GeO2 (space group Fdd2) by AMSET (on r2SCAN's bands) → mobility of electrons in the photodiode 56.6 cm²/(V s), mobility of holes in the photodiode 1.2 cm²/(V s)
Al2SiTe (space group I-42d), temperature: 300 by HSE06 hybrid DFT → lattice thermal conductivity in its best direction at 300 K by the Boltzmann equation in HSE06 16.40 W/(m K), mean lattice thermal conductivity with one isotope of each element at 300 K by the Boltzmann equation in HSE06 16.72 W/(m K), share of the heat-carrying phonons' scattering that is by four-phonon collisions at 300 K by the Boltzmann equation in HSE06 8.1 %, free path beyond which half of the heat is carried at 300 K by the Boltzmann equation in HSE06 191.5 nm, lattice thermal conductivity along a at 300 K by the Boltzmann equation in HSE06 16.40 W/(m K), lattice thermal conductivity along b at 300 K by the Boltzmann equation in HSE06 16.40 W/(m K)
HgSnS3 (space group P21/m) by HSE06 with spin-orbit coupling where it matters, averaged at 300 K, over all directions → mean hole mass in HSE06 0.43 mₑ
K2SeS2 (space group Cmc21) by r2SCAN+rVV10 → bulk modulus 22 GPa
Y6CN2 (space group C2/m) by linear response in r2SCAN → electron-phonon coupling λ 0.31
orthorhombic Pb2Sb2O7 (space group Ima2), (101) face by r2SCAN meta-GGA → surface energy 0.95 J/m2
LaNbSi3 (space group I4mm) by r2SCAN meta-GGA → magnetic moment 0.00 μB/atom
LiErS2 (space group R-3m), element: Li by r2SCAN, harmonic → lowest optical phonon at Γ (negative if imaginary) by r2SCAN 143 cm⁻¹, highest phonon at Γ without the LO shift by r2SCAN 293 cm⁻¹, lowest phonon among the waves that double the cell (negative if imaginary) by r2SCAN 37 cm⁻¹, most imaginary phonon (negative, or 0 if there is none) by r2SCAN 0 cm⁻¹, top of the phonon spectrum by r2SCAN 366 cm⁻¹, mean phonon frequency by r2SCAN 193 cm⁻¹
TlPt2Se3 (space group P-3m1) by HSE06 hybrid DFT → calculated least direct gap 1.12 eV, calculated band gap with spin-orbit coupling 0.91 eV
TiNbRe2 (space group Fm-3m) by r2SCAN meta-GGA → bulk modulus 262 GPa
MgAl2GeN4 (space group I-42m) by HSE06 hybrid DFT → calculated least direct gap 4.73 eV, calculated band gap with spin-orbit coupling 4.72 eV, density 3.90 g/cm³, energy above competing phases 41 meV/atom
Ag2ZnSiO4 (space group Pc) by G0W0 from r2SCAN, with spin-orbit coupling where it matters, at 300 K → density-of-states mass of the electrons by G0W0 0.34 mₑ